First-principles data

Formula & Symmetry & Case & Functional & Remark & Result \\
\hline
one Ag atom on suspended single-layer 1H-MoSe2 with two vertically aligned Se vacancies, one per face & - & - & r2SCAN+rVV10 & this method missed its lab check & Eb at the lowest-energy site, relative to the free atom (positive = bound) 2.50 eV; saddle-point energy for permeation relative to the free atom 0.19 eV; adsorption energy at the most stable site relative to bulk Ag, negative if more stable than the bulk 0.67 eV; ΔETS for passing through the sheet (ref. bulk Ag) 3.36 eV; energy relative to an adatom on the pristine sheet at its deepest site -1.65 eV; relative energy of the pass-through transition state (zero: adatom on pristine sheet) 1.04 eV \\
Cu & Fm-3m & Si-F pair (Si on Cu's site and F on Cu's site), 108-site supercell, 3.97 Å apart, on lattice sites 3.57 Å apart, sharing no host neighbours & RPBE on rescaled r2SCAN geometries & the same calculation in r2SCAN missed its lab check on indium's pairs in Cu and Ag & binding energy (positive for attraction) 0.097 eV \\